Calculated properties

Task: estimate the evGW@r2SCAN result for Sb₂SnSe₅ in P1 (-0.8% equibiaxial strain in (001)).
Answer: theoretical smallest direct gap 2.734 eV

Q: What does r2SCAN50+SOC give for HgCd3SeTe3 in P3m1?
A: The theoretical smallest direct gap is 2.553 eV.

Q: What does r2SCAN give for V₂InC (vanadium indium carbide) in P6₃/mmc?
A: The density is 7.177 g/cm³, the mean distance to the nearest neighbour is 2.248 Å, the lattice constant a is 3.006 Å, the lattice constant c is 13.53 Å and the mean distance from the In site to its 12 nearest neighbours is 2.956 Å.

Task: estimate the r2SCAN result for Ga₂AlP₂As in Cm.
Answer: energy of formation -0.6 eV/atom